Computed values

At the r2SCANh level, Lu$_2$Hf$_5$O$_{13}$ (P1, no. 1) shows a theoretical direct gap E$_g$^dir of 5.98 eV, a theoretical band-gap energy (incl. SOC) of 5.85 eV, a ρ of 10.33 g/cc and a decomposition energy (negative if stable) of 21 meV per atom.
According to DFT-PBE, SrLu$_2$PtO$_6$ (P2$_1$, no. 4) has a formation energy per atom of -2.47 eV per atom.